Relaxed structures from a DFT study of Ru substituting for Al at the coincidence interface of NiAl(110) with Ta-terminated WC-type TaN(0001)

They can include metastable forms and reference structures, such as a clean host or a free molecule. Learned potentials proposed many of the starting structures, and made any amorphous part.

A periodic cell (Al77N60Ni78RuTa80), relaxed in r2SCAN with the first 66 atoms held:
296
Lattice="-8.5906 8.0993 0 -5.7271 -12.149 0 -0.0582 0.4346 23.472" pbc="T T T"
Ni -6.718 -8.091 0.208
Ni -8.602 -3.862 0.227
Ni -9.191 -7.837 0.317
Ni -6.102 -4.305 0.259
Ni -3.56 -4.176 0.258
Ni -12.082 -3.805 0.308
Ni -11.728 -0.152 0.332
Ni -0.564 -0.095 0.284
Ni -8.913 0.208 0.302
Ni -9.167 4.173 0.252
Ni -5.968 4.305 0.345
Al -4.942 -9.923 0.364
Al -4.818 -6.424 0.356
Al -10.448 -5.653 0.384
Al -2.179 -2.166 0.442
Al -10.343 -2.115 0.378
Al -7.555 -1.764 0.414
Al -1.997 1.885 0.4
Al -10.459 2.085 0.374
Al -7.443 2.376 0.408
Al -7.668 6.096 0.378
Al -4.993 -2.033 0.492
Ni -3.462 -0.178 0.512
Ni -6.156 0.343 0.475
Al -4.598 2.141 0.517
Al -7.687 -6.005 0.758
N -4.347 -6.405 20.047
N -5.057 -9.253 20.054
N -7.192 -7.238 20.104
N -9.377 -5.212 20.108
N -6.496 -4.389 20.088
N -3.619 -3.574 20.053
N -11.529 -3.186 20.069
N -8.662 -2.391 20.101
N -5.774 -1.571 20.094
N -2.891 -0.736 20.09
N -10.801 -0.348 20.075
N -7.946 0.446 20.101
N -5.075 1.257 20.11
N -2.199 2.089 20.079
N -10.095 2.502 20.054
N -7.24 3.281 20.074
N -4.354 4.089 20.077
N -9.35 5.323 20.077
N -6.504 6.116 20.08
N -8.64 8.171 20.066
Ta -6.258 -10.439 21.516
Ta -8.389 -8.433 21.543
Ta -5.473 -7.631 21.539
Ta -10.57 -6.49 21.504
Ta -4.807 -4.744 21.475
Ta -12.706 -4.4 21.525
Ta -6.971 -2.798 21.55
Ta -4.045 -1.955 21.532
Ta -12.017 -1.556 21.528
Ta -1.183 -1.141 21.531
Ta -9.159 -0.771 21.541
Ta -11.3 1.288 21.519
Ta -8.502 2.066 21.524
Ta -5.632 2.887 21.543
Ta -10.563 4.123 21.522
Ta -7.689 4.861 21.549
Ta -7.681 -5.612 21.599
Ta -9.924 -3.611 21.555
Ta -6.274 0.002 21.598
Ta -3.388 0.92 21.597
Ni -3.375 -6.123 2.349
Ni -11.924 -1.989 2.337
Ni -6.298 -10.141 2.411
Al -4.816 -8.138 2.39
Ni -11.883 -5.964 2.384
Al -4.815 -4.082 2.412
Al -1.967 -4.06 2.376
Al -13.402 -4.016 2.362
Al -10.447 -3.946 2.4
Ni -8.966 -1.956 2.43
Al -10.43 0.031 2.368
Al -1.955 -0.039 2.437
Ni -9.017 2.099 2.377
Al -7.61 4.16 2.383
Ni -9.12 6.093 2.387
Al -7.71 -8.106 2.464
Ni -6.175 -6.102 2.537
Al -7.6 -4.002 2.478
Ni -6.24 -1.976 2.54
Ni -3.466 -2.035 2.511
Al -4.823 0.035 2.517
Al -7.609 0.103 2.451
Ni -3.347 2.007 2.529
Ni -6.166 2.121 2.494
Al -4.764 4.118 2.462
Ni -9.141 -6.026 2.583
Ni -6.223 -8.1 4.437
Ni -11.924 -4.012 4.387
Ni -3.371 -4.027 4.428
Al -13.358 -2.021 4.39
Al -10.481 -2.014 4.414
Ni -11.898 -0.007 4.367
Ni -0.477 -0.004 4.434
Al -10.505 2.044 4.404
Ni -9.074 4.079 4.381
Al -7.633 6.093 4.416
Al -7.645 -10.132 4.486
Ni -9.105 -8.092 4.52
Al -10.543 -6.063 4.529
Al -7.652 -6.085 4.525
Al -4.751 -6.089 4.459
Ni -9.076 -4.06 4.487
Ni -6.232 -4.079 4.494
Al -7.663 -2.025 4.528
Al -4.831 -2.024 4.531
Al -1.927 -2.024 4.452
Ni -9.06 0.024 4.46
Ni -6.254 0.016 4.543
Ni -3.387 -0.012 4.507
Al -4.805 2.029 4.523
Al -7.655 2.055 4.479
Ni -6.213 4.052 4.469
Ni -6.152 -10.138 6.433
Al -4.74 -8.12 6.397
Al -13.339 -4.069 6.433
Ni -11.901 -2.067 6.429
Al -10.508 -0.012 6.436
Al -1.922 -0.009 6.443
Al -10.511 4.05 6.434
Al -7.628 -8.121 6.494
Ni -11.966 -6.112 6.527
Ni -6.184 -6.102 6.519
Ni -3.362 -6.06 6.463
Al -10.516 -4.101 6.501
Al -7.669 -4.079 6.544
Al -4.824 -4.054 6.461
Ni -9.119 -2.062 6.522
Ni -3.362 -2.039 6.494
Al -4.811 -0.017 6.549
Ni -9.106 2.021 6.482
Ni -3.381 2.014 6.49
Al -7.645 4.022 6.464
Ni -9.053 6.081 6.466
Ni -9.082 -6.126 6.571
Ni -6.267 -2.034 6.571
Al -7.693 -0.023 6.556
Ni -6.241 1.979 6.565
Al -4.807 4.015 6.559
Al -7.658 -10.129 8.42
Ni -6.106 -8.187 8.402
Ni -3.457 -4.046 8.387
Ni -11.927 -0.027 8.355
Ni -0.483 0.009 8.38
Ni -9.065 3.981 8.414
Ni -11.975 -4.202 8.503
Ni -6.186 -4.041 8.538
Al -13.227 -2.068 8.499
Al -1.877 -2.029 8.478
Ni -3.295 -0.022 8.495
Al -10.588 1.975 8.492
Al -7.69 5.972 8.541
Ni -9.006 -8.119 8.571
Al -10.539 -6.21 8.565
Al -4.778 -6.152 8.608
Al -7.57 -6.102 8.567
Ni -9.121 -4.151 8.578
Al -10.545 -2.151 8.574
Al -7.704 -2.054 8.592
Al -4.779 -1.974 8.558
Ni -9.206 -0.078 8.571
Ni -6.258 0 8.613
Al -7.729 1.939 8.551
Al -4.736 1.993 8.583
Ni -6.277 3.922 8.622
Ni -6.18 -10.184 10.191
Al -10.614 3.999 10.198
Al -7.243 -8.052 10.537
Al -13.625 -4.227 10.454
Al -1.901 0.13 10.514
Ni -8.84 -6.206 10.643
Al -10.642 -4.536 10.576
Al -7.684 -4.049 10.572
Al -4.809 -3.674 10.563
Ni -6.396 -1.779 10.65
Al -10.744 -0.23 10.556
Al -4.653 -0.124 10.573
Al -7.854 0.179 10.597
Ni -6.021 1.858 10.628
Ni -3.195 2.176 10.641
Al -7.76 3.634 10.603
Al -4.72 4.092 10.579
Ru -4.635 -8.324 10.715
Ni -6.093 -5.867 10.666
Ni -3.587 -5.833 10.721
Ni -11.893 -2.581 10.675
Ni -9.14 -2.13 10.673
Ni -2.969 -1.951 10.668
Ni -9.083 5.729 10.687
Ni -6.548 5.831 10.711
Ni -9.667 1.923 10.778
Ta -6.261 -10.454 12.729
Ta -10.54 4.106 12.829
Ta -8.514 -8.417 12.896
Ta -5.576 -7.591 12.883
Ta -10.547 -6.399 12.887
Ta -7.69 -5.637 12.901
Ta -4.83 -4.842 12.945
Ta -12.629 -4.37 12.896
Ta -9.801 -3.525 12.896
Ta -6.99 -2.77 12.906
Ta -4.184 -1.979 12.864
Ta -11.979 -1.475 12.88
Ta -1.221 -1.173 12.867
Ta -9.121 -0.713 12.912
Ta -6.274 0.067 12.901
Ta -3.416 0.876 12.879
Ta -11.22 1.287 12.892
Ta -8.329 2.079 12.899
Ta -5.574 2.915 12.905
Ta -7.668 4.97 12.937
N -5.071 -9.239 14.311
N -3.641 -3.579 14.327
N -11.489 -3.152 14.343
N -2.926 -0.756 14.316
N -2.217 2.091 14.308
N -10.046 2.491 14.336
N -9.353 5.338 14.332
N -8.632 8.177 14.299
N -7.245 -7.223 14.37
N -4.341 -6.428 14.365
N -9.354 -5.188 14.353
N -6.504 -4.396 14.364
N -8.64 -2.347 14.369
N -5.795 -1.56 14.359
N -10.779 -0.329 14.374
N -7.911 0.47 14.379
N -5.066 1.283 14.351
N -7.205 3.319 14.381
N -4.367 4.131 14.37
N -6.479 6.15 14.359
Ta -6.261 -10.463 15.723
Ta -1.248 -1.142 15.748
Ta -10.55 4.119 15.745
Ta -8.411 -8.442 15.77
Ta -5.55 -7.633 15.768
Ta -10.554 -6.406 15.78
Ta -7.697 -5.603 15.784
Ta -4.826 -4.795 15.776
Ta -12.701 -4.377 15.758
Ta -9.837 -3.573 15.777
Ta -6.974 -2.771 15.785
Ta -4.109 -1.96 15.761
Ta -11.986 -1.549 15.764
Ta -9.117 -0.74 15.787
Ta -6.254 0.065 15.785
Ta -3.392 0.872 15.762
Ta -11.266 1.285 15.77
Ta -8.401 2.096 15.781
Ta -5.542 2.902 15.784
Ta -7.689 4.932 15.783
N -5.071 -9.255 17.196
N -7.219 -7.226 17.221
N -4.35 -6.418 17.206
N -9.36 -5.201 17.226
N -6.504 -4.394 17.224
N -3.627 -3.575 17.201
N -11.508 -3.176 17.212
N -8.645 -2.368 17.228
N -5.778 -1.558 17.223
N -2.914 -0.743 17.207
N -10.792 -0.341 17.216
N -7.924 0.464 17.228
N -5.061 1.273 17.226
N -2.2 2.084 17.203
N -10.075 2.499 17.205
N -7.212 3.3 17.225
N -4.352 4.107 17.221
N -9.363 5.333 17.203
N -6.498 6.141 17.215
N -8.646 8.17 17.191
Ta -6.259 -10.463 18.636
Ta -5.545 -7.628 18.648
Ta -4.828 -4.792 18.64
Ta -12.704 -4.395 18.646
Ta -11.989 -1.557 18.647
Ta -1.245 -1.145 18.648
Ta -11.272 1.281 18.645
Ta -10.552 4.12 18.638
Ta -8.407 -8.445 18.66
Ta -10.556 -6.425 18.658
Ta -7.693 -5.611 18.683
Ta -9.842 -3.589 18.667
Ta -6.979 -2.775 18.671
Ta -4.106 -1.954 18.655
Ta -9.125 -0.755 18.667
Ta -6.258 0.055 18.68
Ta -3.393 0.872 18.668
Ta -8.411 2.08 18.658
Ta -5.546 2.883 18.669
Ta -7.694 4.92 18.657

A periodic cell (Al77N60Ni78RuTa80), relaxed in r2SCAN with the first 66 atoms held:
296
Lattice="-8.5906 8.0993 0 -5.7271 -12.149 0 -0.0582 0.4346 23.472" pbc="T T T"
Ni -6.718 -8.091 0.208
Ni -8.602 -3.862 0.227
Ni -9.191 -7.837 0.317
Ni -6.102 -4.305 0.259
Ni -3.56 -4.176 0.258
Ni -12.082 -3.805 0.308
Ni -11.728 -0.152 0.332
Ni -0.564 -0.095 0.284
Ni -8.913 0.208 0.302
Ni -9.167 4.173 0.252
Ni -5.968 4.305 0.345
Al -4.942 -9.923 0.364
Al -4.818 -6.424 0.356
Al -10.448 -5.653 0.384
Al -2.179 -2.166 0.442
Al -10.343 -2.115 0.378
Al -7.555 -1.764 0.414
Al -1.997 1.885 0.4
Al -10.459 2.085 0.374
Al -7.443 2.376 0.408
Al -7.668 6.096 0.378
Al -4.993 -2.033 0.492
Ni -3.462 -0.178 0.512
Ni -6.156 0.343 0.475
Al -4.598 2.141 0.517
Al -7.687 -6.005 0.758
N -4.347 -6.405 20.047
N -5.057 -9.253 20.054
N -7.192 -7.238 20.104
N -9.377 -5.212 20.108
N -6.496 -4.389 20.088
N -3.619 -3.574 20.053
N -11.529 -3.186 20.069
N -8.662 -2.391 20.101
N -5.774 -1.571 20.094
N -2.891 -0.736 20.09
N -10.801 -0.348 20.075
N -7.946 0.446 20.101
N -5.075 1.257 20.11
N -2.199 2.089 20.079
N -10.095 2.502 20.054
N -7.24 3.281 20.074
N -4.354 4.089 20.077
N -9.35 5.323 20.077
N -6.504 6.116 20.08
N -8.64 8.171 20.066
Ta -6.258 -10.439 21.516
Ta -8.389 -8.433 21.543
Ta -5.473 -7.631 21.539
Ta -10.57 -6.49 21.504
Ta -4.807 -4.744 21.475
Ta -12.706 -4.4 21.525
Ta -6.971 -2.798 21.55
Ta -4.045 -1.955 21.532
Ta -12.017 -1.556 21.528
Ta -1.183 -1.141 21.531
Ta -9.159 -0.771 21.541
Ta -11.3 1.288 21.519
Ta -8.502 2.066 21.524
Ta -5.632 2.887 21.543
Ta -10.563 4.123 21.522
Ta -7.689 4.861 21.549
Ta -7.681 -5.612 21.599
Ta -9.924 -3.611 21.555
Ta -6.274 0.002 21.598
Ta -3.388 0.92 21.597
Ni -3.377 -6.1 2.346
Ni -11.923 -1.974 2.341
Ni -6.295 -10.114 2.414
Al -4.813 -8.118 2.392
Ni -11.877 -5.941 2.381
Al -4.802 -4.05 2.413
Al -13.4 -3.992 2.361
Al -1.959 -4.04 2.375
Al -10.436 -3.924 2.402
Ni -8.957 -1.926 2.429
Al -1.95 -0.011 2.433
Al -10.429 0.055 2.366
Al -7.595 0.134 2.447
Ni -9.009 2.125 2.376
Al -7.598 4.18 2.384
Ni -9.117 6.116 2.381
Al -7.691 -8.072 2.478
Ni -6.161 -6.071 2.538
Al -7.581 -3.966 2.469
Ni -3.451 -2.011 2.513
Ni -6.219 -1.929 2.543
Al -4.797 0.071 2.521
Ni -6.143 2.145 2.497
Ni -3.329 2.051 2.53
Al -4.748 4.151 2.462
Ni -9.124 -5.989 2.587
Ni -11.922 -3.959 4.386
Ni -3.355 -3.974 4.427
Al -13.355 -1.967 4.402
Al -10.474 -1.962 4.41
Ni -11.9 0.044 4.368
Ni -0.476 0.046 4.421
Ni -9.04 0.075 4.435
Al -10.487 2.091 4.391
Ni -9.058 4.12 4.388
Al -7.621 6.14 4.409
Al -7.63 -10.07 4.497
Ni -9.079 -8.026 4.533
Ni -6.204 -8.04 4.463
Al -10.525 -6 4.524
Al -7.635 -6.019 4.527
Al -4.736 -6.031 4.465
Ni -9.049 -3.989 4.488
Ni -6.206 -4.019 4.486
Al -7.633 -1.963 4.525
Al -4.806 -1.961 4.538
Al -1.908 -1.974 4.45
Ni -3.354 0.042 4.521
Ni -6.211 0.083 4.539
Al -7.632 2.109 4.478
Al -4.761 2.091 4.539
Ni -6.187 4.105 4.464
Al -4.719 -8.032 6.42
Ni -3.311 -5.967 6.445
Al -13.342 -3.985 6.417
Ni -11.889 -1.981 6.439
Al -10.491 0.063 6.402
Al -10.476 4.124 6.43
Ni -6.155 -10.041 6.457
Al -7.602 -8.028 6.526
Ni -11.947 -6.006 6.511
Ni -6.175 -6.021 6.52
Al -10.496 -4.005 6.486
Al -7.638 -3.993 6.547
Al -4.796 -3.965 6.458
Ni -9.093 -1.987 6.511
Ni -3.322 -1.949 6.499
Al -7.645 0.058 6.515
Al -1.887 0.08 6.464
Ni -9.091 2.088 6.486
Ni -3.313 2.107 6.545
Al -7.615 4.098 6.461
Ni -9.031 6.135 6.45
Ni -9.067 -6.032 6.576
Ni -6.227 -1.943 6.583
Al -4.762 0.073 6.569
Ni -6.201 2.065 6.555
Al -4.782 4.099 6.557
Ni -11.959 -4.045 8.446
Ni -3.383 -3.936 8.36
Ni -9.124 0.035 8.415
Ni -11.878 0.056 8.357
Ni -0.443 0.109 8.401
Ni -9.04 4.075 8.423
Al -7.531 -9.981 8.543
Ni -6.046 -7.992 8.482
Al -4.717 -5.966 8.507
Al -13.27 -1.959 8.481
Al -1.841 -1.893 8.481
Ni -3.217 0.129 8.549
Al -7.692 2.033 8.541
Al -7.65 6.083 8.53
Ni -9.004 -8.029 8.581
Al -10.54 -6.106 8.559
Al -7.577 -5.98 8.572
Ni -9.131 -4.046 8.564
Ni -6.146 -3.924 8.555
Al -10.496 -1.97 8.618
Al -7.697 -1.978 8.595
Al -4.723 -1.872 8.562
Ni -6.252 0.064 8.611
Al -10.544 2.04 8.553
Al -4.717 2.075 8.589
Ni -6.249 4.016 8.6
Al -1.99 -3.851 10.198
Al -13.531 -4.034 10.417
Ni -5.977 -9.772 10.513
Al -4.395 -7.979 10.501
Al -7.368 -7.849 10.536
Al -10.697 -4.374 10.537
Al -1.791 0.296 10.549
Ni -5.999 -5.853 10.594
Ni -3.492 -5.691 10.631
Al -7.624 -4.041 10.561
Al -4.741 -3.597 10.567
Ni -11.859 -2.377 10.581
Ni -6.376 -1.748 10.645
Al -4.654 -0.051 10.57
Al -7.915 0.215 10.566
Ni -6.063 1.886 10.604
Ni -3.184 2.236 10.647
Al -7.689 3.742 10.584
Al -4.73 4.115 10.576
Ni -9.001 -6.058 10.665
Ni -9.121 -2.225 10.719
Ni -2.916 -1.751 10.729
Ru -10.514 -0.057 10.734
Ni -8.983 5.926 10.698
Ni -6.482 5.9 10.707
Ni -9.611 2.269 10.794
Ta -6.297 -10.513 12.844
Ta -11.27 1.295 12.831
Ta -10.567 4.124 12.837
Ta -8.513 -8.45 12.898
Ta -5.635 -7.64 12.892
Ta -10.557 -6.405 12.89
Ta -7.689 -5.663 12.889
Ta -4.857 -4.863 12.922
Ta -12.646 -4.384 12.882
Ta -9.787 -3.55 12.902
Ta -6.99 -2.776 12.905
Ta -4.201 -1.982 12.875
Ta -12.012 -1.494 12.853
Ta -1.255 -1.176 12.887
Ta -9.132 -0.745 12.902
Ta -6.299 0.061 12.892
Ta -3.434 0.854 12.886
Ta -8.347 2.077 12.867
Ta -5.59 2.913 12.898
Ta -7.677 4.974 12.952
N -5.096 -9.266 14.331
N -3.661 -3.587 14.324
N -11.497 -3.159 14.335
N -2.944 -0.765 14.332
N -10.8 -0.34 14.332
N -5.082 1.273 14.348
N -2.237 2.073 14.335
N -10.066 2.483 14.313
N -9.368 5.333 14.344
N -8.649 8.153 14.333
N -7.248 -7.246 14.364
N -4.37 -6.434 14.352
N -9.355 -5.206 14.355
N -6.514 -4.41 14.358
N -8.65 -2.37 14.371
N -5.809 -1.565 14.36
N -7.927 0.46 14.375
N -7.219 3.313 14.374
N -4.375 4.123 14.367
N -6.486 6.146 14.362
Ta -10.563 4.108 15.742
Ta -6.271 -10.475 15.753
Ta -8.422 -8.452 15.776
Ta -5.558 -7.644 15.763
Ta -10.561 -6.414 15.781
Ta -7.703 -5.614 15.782
Ta -4.838 -4.805 15.769
Ta -12.707 -4.385 15.762
Ta -9.846 -3.582 15.776
Ta -6.985 -2.78 15.784
Ta -4.123 -1.969 15.765
Ta -11.998 -1.557 15.754
Ta -1.26 -1.155 15.763
Ta -9.131 -0.748 15.779
Ta -6.27 0.058 15.781
Ta -3.409 0.864 15.771
Ta -11.279 1.275 15.751
Ta -8.415 2.086 15.767
Ta -5.555 2.895 15.781
Ta -7.7 4.923 15.785
N -5.074 -9.258 17.201
N -7.224 -7.232 17.221
N -4.357 -6.425 17.2
N -9.364 -5.208 17.226
N -6.51 -4.401 17.222
N -3.636 -3.583 17.201
N -11.514 -3.18 17.209
N -8.652 -2.374 17.226
N -5.788 -1.563 17.224
N -2.925 -0.749 17.213
N -10.801 -0.346 17.204
N -7.935 0.46 17.223
N -5.072 1.268 17.226
N -2.211 2.079 17.212
N -10.084 2.49 17.196
N -7.221 3.293 17.222
N -4.36 4.101 17.222
N -9.371 5.324 17.206
N -6.503 6.136 17.216
N -8.65 8.16 17.202
Ta -6.263 -10.466 18.643
Ta -5.548 -7.63 18.648
Ta -4.832 -4.796 18.637
Ta -12.707 -4.398 18.648
Ta -11.992 -1.56 18.644
Ta -11.276 1.277 18.638
Ta -10.557 4.115 18.636
Ta -8.411 -8.448 18.662
Ta -10.56 -6.428 18.658
Ta -7.696 -5.614 18.683
Ta -9.845 -3.591 18.666
Ta -6.983 -2.778 18.669
Ta -4.112 -1.958 18.656
Ta -1.249 -1.15 18.652
Ta -9.13 -0.758 18.663
Ta -6.263 0.052 18.678
Ta -3.399 0.869 18.672
Ta -8.416 2.077 18.654
Ta -5.551 2.88 18.668
Ta -7.698 4.916 18.657

A periodic cell (Al77N60Ni78RuTa80), relaxed in r2SCAN with the first 66 atoms held:
296
Lattice="-8.5906 8.0993 0 -5.7271 -12.149 0 -0.0582 0.4346 23.472" pbc="T T T"
Ni -6.718 -8.091 0.208
Ni -8.602 -3.862 0.227
Ni -9.191 -7.837 0.317
Ni -6.102 -4.305 0.259
Ni -3.56 -4.176 0.258
Ni -12.082 -3.805 0.308
Ni -11.728 -0.152 0.332
Ni -0.564 -0.095 0.284
Ni -8.913 0.208 0.302
Ni -9.167 4.173 0.252
Ni -5.968 4.305 0.345
Al -4.942 -9.923 0.364
Al -4.818 -6.424 0.356
Al -10.448 -5.653 0.384
Al -2.179 -2.166 0.442
Al -10.343 -2.115 0.378
Al -7.555 -1.764 0.414
Al -1.997 1.885 0.4
Al -10.459 2.085 0.374
Al -7.443 2.376 0.408
Al -7.668 6.096 0.378
Al -4.993 -2.033 0.492
Ni -3.462 -0.178 0.512
Ni -6.156 0.343 0.475
Al -4.598 2.141 0.517
Al -7.687 -6.005 0.758
N -4.347 -6.405 20.047
N -5.057 -9.253 20.054
N -7.192 -7.238 20.104
N -9.377 -5.212 20.108
N -6.496 -4.389 20.088
N -3.619 -3.574 20.053
N -11.529 -3.186 20.069
N -8.662 -2.391 20.101
N -5.774 -1.571 20.094
N -2.891 -0.736 20.09
N -10.801 -0.348 20.075
N -7.946 0.446 20.101
N -5.075 1.257 20.11
N -2.199 2.089 20.079
N -10.095 2.502 20.054
N -7.24 3.281 20.074
N -4.354 4.089 20.077
N -9.35 5.323 20.077
N -6.504 6.116 20.08
N -8.64 8.171 20.066
Ta -6.258 -10.439 21.516
Ta -8.389 -8.433 21.543
Ta -5.473 -7.631 21.539
Ta -10.57 -6.49 21.504
Ta -4.807 -4.744 21.475
Ta -12.706 -4.4 21.525
Ta -6.971 -2.798 21.55
Ta -4.045 -1.955 21.532
Ta -12.017 -1.556 21.528
Ta -1.183 -1.141 21.531
Ta -9.159 -0.771 21.541
Ta -11.3 1.288 21.519
Ta -8.502 2.066 21.524
Ta -5.632 2.887 21.543
Ta -10.563 4.123 21.522
Ta -7.689 4.861 21.549
Ta -7.681 -5.612 21.599
Ta -9.924 -3.611 21.555
Ta -6.274 0.002 21.598
Ta -3.388 0.92 21.597
Ni -11.923 -1.971 2.34
Ni -6.301 -10.111 2.406
Al -4.814 -8.116 2.394
Ni -3.376 -6.101 2.352
Ni -11.882 -5.938 2.374
Al -4.806 -4.053 2.416
Al -13.403 -3.989 2.355
Al -1.96 -4.04 2.377
Al -10.44 -3.924 2.402
Ni -8.961 -1.928 2.427
Al -1.955 -0.012 2.427
Al -10.431 0.056 2.373
Ni -9.013 2.124 2.385
Al -7.6 4.179 2.383
Ni -9.116 6.118 2.378
Al -7.701 -8.072 2.474
Ni -6.166 -6.075 2.539
Al -7.587 -3.97 2.473
Ni -3.456 -2.01 2.511
Ni -6.225 -1.939 2.541
Al -7.601 0.131 2.452
Al -4.806 0.068 2.519
Ni -3.341 2.048 2.531
Ni -6.15 2.142 2.501
Al -4.757 4.151 2.461
Ni -9.13 -5.99 2.586
Ni -11.934 -3.956 4.374
Ni -3.355 -3.968 4.426
Al -13.368 -1.964 4.388
Al -10.48 -1.96 4.41
Al -1.908 -1.978 4.445
Ni -11.905 0.048 4.386
Ni -0.485 0.048 4.405
Al -10.487 2.09 4.407
Ni -9.056 4.12 4.386
Al -7.624 6.14 4.406
Al -7.641 -10.069 4.484
Ni -9.096 -8.03 4.525
Ni -6.216 -8.039 4.455
Al -10.537 -6.001 4.523
Al -7.647 -6.018 4.527
Al -4.745 -6.028 4.468
Ni -9.06 -3.988 4.491
Ni -6.214 -4.015 4.498
Al -7.637 -1.964 4.522
Al -4.811 -1.964 4.537
Ni -3.362 0.041 4.511
Ni -9.044 0.071 4.454
Ni -6.221 0.079 4.54
Al -7.635 2.102 4.488
Al -4.78 2.086 4.548
Ni -6.195 4.098 4.468
Ni -6.18 -10.033 6.434
Al -4.742 -8.023 6.429
Ni -3.328 -5.972 6.446
Al -13.368 -3.989 6.401
Ni -11.93 -1.977 6.413
Al -10.513 0.06 6.418
Al -1.892 0.07 6.449
Al -10.467 4.11 6.435
Ni -9.032 6.12 6.448
Al -7.624 -8.019 6.516
Ni -11.96 -6.014 6.518
Ni -6.194 -6.01 6.524
Al -10.518 -4.009 6.474
Al -7.65 -3.984 6.549
Al -4.8 -3.969 6.464
Ni -9.092 -1.988 6.499
Ni -3.315 -1.966 6.487
Al -7.648 0.047 6.546
Ni -9.067 2.071 6.514
Ni -3.315 2.105 6.522
Al -7.618 4.087 6.464
Ni -9.085 -6.024 6.58
Ni -6.233 -1.953 6.585
Al -4.761 0.067 6.554
Ni -6.229 2.056 6.602
Al -4.791 4.099 6.56
Ni -12.018 -4.03 8.43
Ni -3.382 -3.952 8.365
Al -13.35 -1.951 8.444
Ni -11.904 0.025 8.434
Ni -9.201 -0.01 8.426
Ni -0.473 0.093 8.399
Ni -8.989 4.033 8.443
Al -7.565 -9.982 8.525
Ni -6.099 -7.968 8.478
Al -4.74 -5.956 8.504
Al -10.53 -2.04 8.505
Al -4.706 -1.901 8.548
Al -1.835 -1.928 8.476
Ni -3.217 0.102 8.521
Al -10.552 2.066 8.498
Al -7.658 6.078 8.536
Ni -9.014 -8.003 8.577
Al -10.563 -6.078 8.571
Al -7.604 -5.955 8.579
Ni -9.121 -4.02 8.553
Ni -6.184 -3.906 8.573
Al -7.696 -1.902 8.649
Ni -6.144 0.051 8.584
Al -4.69 2.079 8.58
Ni -6.262 3.997 8.599
Al -7.705 1.917 8.688
Al -1.959 -3.899 10.191
Al -13.552 -4.012 10.428
Ni -6.069 -9.756 10.504
Al -4.526 -7.939 10.484
Al -7.426 -7.775 10.55
Al -10.743 -4.22 10.499
Ni -11.968 -2.198 10.459
Al -10.484 -0.08 10.529
Al -1.812 0.281 10.538
Ni -5.992 -5.824 10.598
Ni -3.487 -5.733 10.624
Al -7.673 -4.026 10.57
Al -4.72 -3.625 10.559
Ni -6.3 -1.805 10.624
Al -4.629 -0.074 10.552
Ni -5.934 1.907 10.633
Al -7.667 3.707 10.61
Al -4.729 4.118 10.577
Ni -9.139 -5.986 10.691
Ni -9.174 -2.162 10.683
Ni -2.899 -1.794 10.723
Ni -3.162 2.257 10.666
Ni -8.958 5.886 10.703
Ni -6.432 5.951 10.698
Ru -7.88 0.233 10.787
Ni -9.653 2.174 10.792
Ta -6.293 -10.523 12.835
Ta -11.993 -1.504 12.833
Ta -10.554 4.108 12.834
Ta -8.5 -8.456 12.909
Ta -5.637 -7.643 12.891
Ta -10.555 -6.404 12.898
Ta -7.682 -5.662 12.886
Ta -4.851 -4.871 12.923
Ta -12.637 -4.396 12.885
Ta -9.778 -3.559 12.897
Ta -6.973 -2.77 12.887
Ta -4.184 -1.996 12.874
Ta -1.248 -1.184 12.884
Ta -9.142 -0.722 12.897
Ta -6.284 0.052 12.852
Ta -3.426 0.845 12.885
Ta -11.264 1.291 12.872
Ta -8.354 2.082 12.89
Ta -5.573 2.911 12.908
Ta -7.673 4.966 12.954
N -5.084 -9.27 14.321
N -3.654 -3.594 14.326
N -11.491 -3.164 14.333
N -2.935 -0.77 14.331
N -10.804 -0.339 14.35
N -5.076 1.274 14.348
N -2.226 2.069 14.335
N -10.062 2.481 14.325
N -9.362 5.329 14.345
N -8.643 8.148 14.33
N -7.243 -7.246 14.364
N -4.363 -6.438 14.353
N -9.349 -5.205 14.351
N -6.509 -4.412 14.353
N -8.644 -2.363 14.362
N -5.799 -1.568 14.354
N -7.924 0.459 14.356
N -7.212 3.311 14.384
N -4.368 4.121 14.375
N -6.483 6.144 14.368
Ta -11.992 -1.561 15.75
Ta -10.559 4.107 15.745
Ta -6.265 -10.477 15.75
Ta -8.417 -8.453 15.779
Ta -5.553 -7.647 15.764
Ta -10.556 -6.415 15.784
Ta -7.699 -5.614 15.78
Ta -4.834 -4.806 15.769
Ta -12.703 -4.388 15.763
Ta -9.84 -3.581 15.774
Ta -6.981 -2.779 15.775
Ta -4.119 -1.971 15.763
Ta -1.256 -1.157 15.762
Ta -9.128 -0.749 15.778
Ta -6.264 0.057 15.774
Ta -3.404 0.861 15.769
Ta -11.276 1.273 15.758
Ta -8.411 2.086 15.775
Ta -5.55 2.893 15.784
Ta -7.696 4.921 15.788
N -5.07 -9.26 17.199
N -7.22 -7.233 17.221
N -4.356 -6.426 17.202
N -9.361 -5.208 17.225
N -6.508 -4.401 17.22
N -3.634 -3.584 17.2
N -11.511 -3.18 17.208
N -8.648 -2.374 17.223
N -5.785 -1.564 17.219
N -2.922 -0.75 17.213
N -10.799 -0.348 17.207
N -7.93 0.458 17.22
N -5.069 1.266 17.225
N -2.207 2.077 17.212
N -10.083 2.49 17.201
N -7.217 3.292 17.225
N -4.355 4.1 17.225
N -9.368 5.323 17.208
N -6.5 6.135 17.218
N -8.647 8.159 17.201
Ta -6.261 -10.467 18.642
Ta -5.546 -7.631 18.648
Ta -4.831 -4.796 18.637
Ta -12.705 -4.398 18.648
Ta -11.99 -1.561 18.644
Ta -11.275 1.276 18.641
Ta -10.556 4.115 18.638
Ta -8.409 -8.448 18.663
Ta -10.558 -6.428 18.659
Ta -7.694 -5.614 18.682
Ta -9.843 -3.591 18.665
Ta -6.982 -2.778 18.667
Ta -4.111 -1.958 18.655
Ta -1.248 -1.15 18.652
Ta -9.128 -0.758 18.662
Ta -6.262 0.051 18.676
Ta -3.398 0.868 18.672
Ta -8.414 2.075 18.656
Ta -5.549 2.879 18.669
Ta -7.696 4.915 18.659
